stannite Cu2ZnGeSe4 (I-42m), Mn substituting for Ge, 1 in 4 by r2SCANh -> net magnetic moment of the simulation cell (spin only) 3 μB, maximum spin magnetic moment on a single atom 4.294 μB